Task: estimate the r2SCAN+rVV10 result for rhombohedral RbGeI3 in R3m.
Answer: enthalpy of formation -0.86 eV per atom

Q: What does r2SCAN+rVV10 give for Ba3Sn2As4 in P21/c?
A: The volumetric mass density is 5.34 g cm⁻³, the energy above the lowest-energy combination of other phases is -30 meV atom⁻¹ and the cohesive energy is 3.89 eV per atom.

Q: What does DFT (r2SCAN) give for the BeMoN2 (01-15) surface in R3m (remark: may be polar)?
A: The surface energy is 2.76 J/m^2.

Q: What does r2SCAN+U give for NiO2 in I41/amd?
A: The maximum local moment m_max is 0.82 μ_B, the saturation magnetisation μ_0M_s is 0.00 T, the abs(P(EF)) is 100 % and the min(E_non-FM) − EFM is 57 meV per magnetic atom.